Simulation summary

With r²SCAN, we obtain for LiNiAl2 (R-3m) a density of 3.90 g/cc, a ΔE vs. competing phases of 92 meV/atom, an atomization energy per atom of 3.74 eV per atom and a density of states at the Fermi energy of 0.27 per eV per atom.
With r²SCAN, we obtain for BeNiF6 (R-3) a density of 4.10 g/cc, a ΔE vs. competing phases of 66 meV/atom and an atomization energy per atom of 3.95 eV per atom.
With r2SCAN+rVV10, we obtain for indium(III) nitride (InN) a density of 6.92 g/cc, a ΔE vs. competing phases of -127 meV/atom and an atomization energy per atom of 3.87 eV per atom. In experiments on InN (P63mc), the density is 6.8 g/cm³ (298 K) and the cohesive energy is 3.86 eV per atom (heats of formation).
With r2SCAN+D4, we obtain for zirconium nitride fluoride (ZrNF) (P21/c) a density of 5.46 g/cc and a ΔE vs. competing phases of -95 meV/atom.
Calculations on ordered Mg0.6Zn0.4O (I4/mmm) with r²SCAN yield a density of 4.97 g/cc, a ΔE vs. competing phases of 38 meV/atom and an atomization energy per atom of 4.63 eV per atom.
Calculations on LuThRh8B8 (P-4m2) with r²SCAN yield a density of 10.33 g/cc, a ΔE vs. competing phases of 39 meV/atom, an atomization energy per atom of 6.36 eV per atom and a density of states at the Fermi energy of 0.39 per eV per atom.
With r2SCAN+rVV10, we obtain for Pd3Sb4S4 (R3) a density of 6.79 g/cc, an atomization energy per atom of 3.71 eV per atom and a density of states at the Fermi energy of 0.232 per eV per atom.
Calculations on FePS (P21/c) with r²SCAN yield a density of 4.98 g/cc, a ΔE vs. competing phases of 94 meV/atom and an atomization energy per atom of 4.07 eV per atom. As measured, it has a density of 4.84 g/cm³ (arsenopyrite type, 298 K, X-ray density).